crystal	space group	system	method	remark	result
RbBr3	Pnnm, #58	-	r2SCAN with independent particles and HSE06's gap, at long wavelengths	-	static birefringence Δn (IPA) 0.555; n(0) (IPA) 1.95
RbInAl2Te4	I422	-	r2SCAN+rVV10	-	lowest Γ-point optical vibrational wavenumber -28 cm-1; top of the phonon spectrum at Γ with the LO–TO correction applied 340 cm-1
NaTaSe2	P6_3/mmc, #194	-	DFT (r2SCAN)	-	net spin moment 0.00 μB/atom
KLiF2	Pnma	-	DFT (r2SCAN)	-	bulk modulus K 36 GPa
MgBeCl4	I-4, #82	-	DFT (LDA)	-	inverse absorption coefficient α⁻¹ at 30.4 nm from time-dependent density functional theory 386.7 nm; inverse absorption coefficient α⁻¹ at 58.4 nm from time-dependent density functional theory 12.7 nm; TDDFT reflectance at 30.4 nm 0.25 %; TDDFT reflectance at 58.4 nm 7.6 %; absorption length ratio L_abs(30.4 nm)/L_abs(58.4 nm) 30.4
Na3Li2ReO6	C2/m, #12	-	r2SCAN, averaged at 300 K	-	direction-averaged hole mass 4.56 m₀
RbMoO3	Pm-3m, #221	-	DFT (r2SCAN)	-	width of the transparency window above the lowest plasmon 1.06 eV; width of the energy window where the principal components of Re ε differ in sign 0.00 eV; CIELAB chroma 66; CIE 1976 lightness (L*) 36; CIELAB a* 65; b* value -9
LiInTeI2	Pmmn, #59	-	r2SCAN+rVV10	-	cell volume per atom 32.5 A^3/atom
Li2CrO4	Cmcm, #63	-	hybrid DFT (HSE06)	-	theoretical VBM–CBM gap 3.88 eV
Ag3IBr3Cl	Aem2, #39	-	r2SCAN+rVV10	-	density ρ 5.68 g/cm^3; energy above the convex hull of competing phases 46 meV per atom; atomization energy per atom 2.45 eV/atom
Li4ZnO3	I-4m2, #119	-	DD-RSH-CAM with spin-orbit coupling	-	theoretical energy by which the lowest direct gap exceeds the band gap with the DD-RSH-CAM functional 0.00 eV
ordered Sr0.5Ca0.5SiP2	I-4, #82	-	r2SCAN+rVV10	-	orientation-averaged dn/dp 20.63 10⁻³ per GPa; maximum acousto-optic figure of merit M_2 for longitudinal waves 48.38 10⁻¹⁵ s³/kg; highest value of the Brillouin figure n⁷p²/(ρv) 2933.4 10⁻⁹ m² s/kg
BaPb2P2	P-3m1, #164	-	r2SCAN+rVV10	-	net spin moment 0.00 μB/atom
Ca2Ir	I4/mcm, #140	-	r2SCAN+rVV10, for the best-conducting or the mean polarisation	above a zero of ε1 at 1.68 eV that is too damped to count	ħω_p of the lowest plasmon (most conductive polarisation or polarisation average) 9.01 eV
SnWO4	Pmmn, #59	-	DFT (r2SCAN)	-	r2SCAN electronic dielectric constant 3.65
K2Mg3SiAs4	C222, #21	-	the Wannier-Mott model (on r2SCAN's masses and permittivity)	-	Wannier-Mott exciton radius 11.2 Å; Wannier–Mott exciton Rydberg energy Ry* 0.099 eV
CaPdIn	Pnma, #62	-	DFT (r2SCAN)	-	width of the energy window where the principal components of Re ε differ in sign 0.00 eV; CIELAB chroma 2; CIE 1976 lightness (L*) 79; CIELAB a* 2; b* value 0.00; lowest plasma energy ħω_p over all polarisations 3.71 eV
Cs2Te3	Cmc2_1, #36	-	HSE06 with spin-orbit coupling	-	theoretical VBM–CBM gap 1.10 eV
LiCaAs	Pnma, #62	-	r2SCAN+rVV10	-	cell volume per atom 20.2 A^3/atom
CaMg2N2	P-3m1, #164	-	an independent-particle absorption spectrum (r2SCAN, shifted to HSE06's gap)	-	ε_∞ (IPA) 4.85; ν_d 15.1; spread of the absorption onset energy E_onset between polarisations 0.08 eV; theoretical offset of the absorption edge above E_g 0.05 eV
PaAs	Fm-3m, #225	-	phonons alone in PBEsol, at 300 K	-	electron MFP at room temperature 25.6 nm
Bi2CdS4	C2/m, #12	-	r2SCAN+D4	-	minimum splitting between the top two valence bands near the VBM 0.05 eV; hole effective mass in the lightest direction 0.56 m₀; effective hole mass m_h* along the direction of largest mass 3.71 m₀; energy separation to the next band at the valence band maximum 0.25 eV; largest effective mass of either carrier type along any direction 3.71 m₀
AgScS2	R-3m, #166	-	hybrid DFT (HSE06)	-	theoretical VBM–CBM gap 2.43 eV
PdSbAs	P213	-	isotropic Eliashberg theory in PBEsol	-	superconducting critical temperature T_c from the isotropic Eliashberg equations 0.0 K
ordered Sn0.5Ge0.5ClF	P2_1, #4	-	r2SCAN+rVV10	-	net spin moment 0.00 μB/atom
LaPt2B	P6_222, #180	-	DFT (r2SCAN)	-	density ρ 12.63 g/cm^3; energy above the convex hull of competing phases -14 meV per atom; atomization energy per atom 6.38 eV/atom; density of states at the Fermi energy 0.26 per eV per atom
Ba2Zn2As2O	C2/m, #12	-	DFT (r2SCAN)	-	cell volume per atom 22.8 A^3/atom
Hf3Mo2ReGe3	Amm2	-	DFT-PBEsol	-	net spin moment 0.00 μB/atom
PdBeSi	F-43m, #216	wavelength: 532, thickness: 10	PBEsol, for the best-conducting or the mean polarisation	-	ħω_p of the lowest plasmon (most conductive polarisation or polarisation average) 3.05 eV
ordered HfGeTe2.5Se0.5	Cm, #8	-	r2SCAN with spin-orbit coupling	-	r2SCAN Rashba coefficient α_R at the CBM 0.07 eV Å; fraction of the CBM spin texture along a single axis (r2SCAN) 89 %; overall uniaxial spin fraction at the conduction band minimum in r²SCAN 89 %; valley splitting at the valence band maximum (r2SCAN) 0.000 meV
Al2C	Fm-3m, #225	-	DFT (r2SCAN)	-	E_f 0.95 eV/atom
Lu2PdZn	Fm-3m, #225	-	DFT (r2SCAN)	-	net spin moment 0.00 μB/atom